DFT results

r2SCAN run on Mg2Sc2Zr6C3N7 (space group P-3m1, no. 164) finished: density = 5.44 g/cm³, energy above competing phases = 52 meV/atom, cohesive energy = 6.65 eV/atom, states at Fermi level = 0.07 per eV per atom
HSE06 run on beta-TeO3 finished: theoretical least direct gap = 2.95 eV
r2SCAN run on MgInAlSiO6 (space group P21, no. 4), (0 1 2) surface plane finished: surface energy = 1.4 J/m2
r²SCAN+rVV10 run on Mg9Zn2O10(OH)F (space group P21/m, no. 11) finished: density = 4.05 g/cm³, energy above competing phases = 33 meV/atom, cohesive energy = 4.97 eV/atom